Simulation summary

Calculations on the (100) surface of Y3Ni2Si2 in Immm (8.0 Å film) with r2SCAN meta-GGA yield an electronic density of states near the Fermi level (within about 0.2 eV) of 0.870 states/eV per atom.